Simulation summary

ZrVSe$_4$ (zirconium vanadium selenide) [P2/m] was studied in r2SCAN+D3(BJ), where its bulk modulus K equals 36 GPa.

Arsenic on the tin site in a sheet of Ac$_2$SnAt$_2$ (1 out of 7) was studied in HISS (remark: doubtful: the k-mesh, or the interpolation on it, may be too coarse), where its net μ$_{spin}$ per cell equals 1 μB and its maximum local spin moment equals 0.046 μB.